Calculated properties

With HSEsol, we obtain for Ag16Ga7Al8BSe32 (I-4) a theoretical band gap of 1.85 eV.
With r2SCAN+rVV10, we obtain for Ag3PbS4 (I-42m) a density of 5.67 g/cm³, an energy above competing phases of 150 meV/atom, a cohesive energy of 3.21 eV/atom and a states at Fermi level of 0.54 per eV per atom.
With r2SCAN+rVV10, we obtain for Sc8Te3 (C2/m) (remark: the magnetic order is undecided) a net magnetic moment of 0.01 μB per atom.
With r²SCAN, we obtain for pyrochlore In2Ge2O7 a change of the gap with temperature near 300 K at a fixed lattice, with r2SCAN's phonons of -0.630 meV/K.
Calculations on BaBeSiO4 (Cm) with an estimate of Ce³⁺'s light (r2SCAN+U ΔSCF and a learned potential's force constants, scaled to measurement) yield an estimated energy of Ce³⁺'s 5d-4f emission of 3.71 eV.
Calculations on Hg2Cd2ZnTe5 (I-4m2) with r2SCAN+rVV10 yield a volume of 33.4 Å³ per atom.
With r2SCAN, against HSE06's band edges, we obtain for calcium replacing scandium (CaSc) in Ba5Sc6O14 (Cmc2_1) a defect's donor level, below the conduction-band bottom of 3.53 eV, a defect's acceptor level, above the valence-band top of 1.53 eV and a defect's deepest level, from the nearer band edge of 1.53 eV.
With r²SCAN, we obtain for the (010) MgAl2GeN4 surface (Pmn2_1) (remark: about 0.4 eV less on a face of like energy) a semilocal electron affinity of 1.76 eV and a semilocal ionisation energy of 5.84 eV.